DFT results

Compound; Symmetry; Case; Functional; Remark; Result
Sr₂PbHfO₆; Fm3̄m; -; MACE-MPA-0 (machine-learned potential); -; "isotropic shear modulus μ (Hill approximation) 74.54 GPa; VRH Young's modulus 190.6 GPa; elastic tensor component C11 271.3 GPa; elastic tensor component C12 79.67 GPa; elastic tensor component C44 62.97 GPa; highest phonon frequency at q = 0 for the cell used in the calculation 775.2 cm^-1"
Sr₂HfTiO₆; I4/m; -; PBE+U; -; highest phonon frequency at q = 0 for the cell used in the calculation 798.7 cm^-1
Pb₃Ti₂SnO₉; P4mm; neutral V_Ti (site 2 of 2), simulation box of 30 atoms; DFT (PBEsol); doubtful: the moment doesn't fit the electron count, so bands are partly filled on this k-mesh; "cell spin magnetic moment 1.216 μB; max. atomic spin moment ms 0.634 μB"
ordered SrSe₀.₂₅S₀.₇₅; Pm3̄m; -; SevenNet-l3i5+D3(BJ) (machine-learned potential); -; mean atomic volume 27.7 Å³/atom
InGaAlAs₃; P3m1; (112̄0) surface, slab thickness = 4.2 Å; HSE06@PBE; -; computed VBM–CBM gap 2.41 eV
CuHf₂Sb₃; P4̄m2; -; DFT (PBE); -; D(E) averaged from about 0.4 eV below to about 0.4 eV above EF 0.533 states/eV per atom
ordered In₀.₅Ga₀.₅N; I4̄2d; (110) surface, slab thickness = 6.8 Å; DFT (PBE); -; ionization potential 5.38 eV
Bi₂Se; I4₁/amd; Te_Se, 1 in every 8 substituted; DFT (PBEsol); -; "a 8.171 Å; c-axis lattice parameter 5.684 Å; mean dopant-site bond length (CN = 4) 3.099 Å; relative change in mean atomic volume 1.131 %"
Mg₂ZnO₃; Immm; -; DFT (PBE); -; "a 3.029 Å; b-axis lattice constant 4.275 Å; c-axis lattice parameter 9.073 Å; density ρ 4.580 g/cm3; average nearest-neighbor distance 2.122 Å; shortest nearest-neighbor distance 2.115 Å"
ScCu₃In₂O₆; C2/m; (010) surface, slab thickness = 14.8 Å; DFT (PBEsol); -; surface energy 0.96 J/m²
Ga3AlP3As; R3m; (11-20) surface, 7.8 Å film; PET-OMAD-S (machine-learned potential); -; surface energy 0.83 J/m²
Hf2CrN3; P-3m1; (10-10) surface, 8.2 Å film; RPBE; -; "D(E) averaged from about 0.2 eV below to about 0.2 eV above EF 0.354 states/eV per atom; spin polarization ratio near the Fermi energy 30.22 %; max. atomic spin moment ms 2.293 μB"